Calculated properties

formula, symmetry, system, functional, remark, result
orthorhombic WMo, Cmmm, -, r²SCAN, -, highest phonon frequency 270 cm-1; mean phonon frequency 181 cm-1; Debye temperature of the mean phonon frequency 347 K; widest phonon gap 0 cm-1; zero point energy 33.6 meV/atom; isochoric specific heat at 298 K 0.167 J/(g K)
monoclinic LuYO2(O2), Cm, -, r²SCAN, -, highest polar longitudinal frequency 909 cm-1
orthorhombic MnScGaS4, Pnma, calculated at 300 K, r²SCAN, -, frequency below which heat is carried (50%) 43 cm-1; frequency below which heat is carried (90%) 123 cm-1
PbSbF7, P-1, electrons, r2SCAN+SOC, -, Seebeck coefficient at 300 K (doping 1e+18 per cm³) -529 μV/K; Seebeck coefficient at 300 K (doping 1e+19 per cm³) -333 μV/K; Seebeck coefficient at 300 K (doping 1e+20 per cm³) -156 μV/K; Seebeck coefficient at 300 K (doping 1e+21 per cm³) -38 μV/K
orthorhombic BaMg2Se3, Immm, -, r2SCAN+rVV10, -, isochoric specific heat at 298 K 0.335 J/(g K)
orthorhombic CuScZrSe4, Imma, electron transport, r2SCAN+SOC, "The undoped crystal's own electrons and holes change the coefficient by 10 μV/K or more up to 10¹⁹ per cm³ at 300 K, up to 10²⁰ at 600 K and up to 10²⁰ at 900 K, and the second set's often at heavier doping and lower temperature too. Those values, of which some even have their sign reversed, hang on the overlap, and on giving electrons and holes the same relaxation time. r2SCAN can close a real gap. HSE06 gives these bands a gap of 0.31 eV", highest power factor over relaxation time (300 K) 5.3 ×10¹⁰ W/(m K² s); highest power factor over relaxation time (600 K) 19 ×10¹⁰ W/(m K² s); highest power factor over relaxation time (900 K) 36 ×10¹⁰ W/(m K² s)
cubic Zr6Co23, Fm-3m, -, r²SCAN, -, mean on site force constant (Zr) 131 N/m; mean on site force constant (Co) 165 N/m
CrNbO4, I41md, at 600 K, r2SCAN+U, -, frequency below which heat is carried in 100 nm grains (50%) 125 cm-1; frequency below which heat is carried in 100 nm grains (90%) 316 cm-1
tetragonal HgZnS2, I-42d, -, HSE06+SOC, -, undoped Seebeck coefficient (900 K) -582 μV/K
monoclinic CuBSeS, Cc, mobile holes (h⁺), r2SCAN+SOC, -, Seebeck coefficient at 600 K (doping 1e+18 per cm³) 574 μV/K; Seebeck coefficient at 600 K (doping 1e+19 per cm³) 378 μV/K; Seebeck coefficient at 600 K (doping 1e+20 per cm³) 204 μV/K; Seebeck coefficient at 600 K (doping 1e+21 per cm³) 102 μV/K
rhombohedral ZrTi2Ni9, R-3m, -, r²SCAN, -, mean on site force constant (Zr) 217 N/m; mean on site force constant (Ti) 140 N/m; mean on site force constant (Ni) 152 N/m
La2O2Te, I4/mmm, holes, HSE06+SOC, -, Seebeck coefficient at 300 K (doping 1e+18 per cm³) 481 μV/K; Seebeck coefficient at 300 K (doping 1e+19 per cm³) 291 μV/K; Seebeck coefficient at 300 K (doping 1e+20 per cm³) 166 μV/K; Seebeck coefficient at 300 K (doping 1e+21 per cm³) 90 μV/K
trigonal BaAs2O6, P-31m, -, r²SCAN, -, "rms displacement at 298 K (Ba, c) 0.071 Å; rms displacement at 298 K (Ba, perpendicular to c) 0.095 Å; rms displacement at 298 K (As, c) 0.071 Å; rms displacement at 298 K (As, perpendicular to c) 0.057 Å; rms displacement at 298 K (O, c) 0.084 Å; rms displacement at 298 K (O, perpendicular to c) 0.078 Å"
triclinic BaCu2P2S6, P-1, mobile holes (h⁺), r2SCAN+SOC, -, highest power factor over relaxation time (300 K) 13 ×10¹⁰ W/(m K² s); highest power factor over relaxation time (600 K) 17 ×10¹⁰ W/(m K² s); highest power factor over relaxation time (900 K) 18 ×10¹⁰ W/(m K² s)
rhombohedral La6TeO12, R-3, -, r²SCAN, -, highest polar longitudinal frequency 635 cm-1
orthorhombic calcium manganite, Pnma, -, r2SCAN+U, -, mean phonon frequency (Ca) 223 cm-1; mean phonon frequency (Mn) 325 cm-1; mean phonon frequency (O) 430 cm-1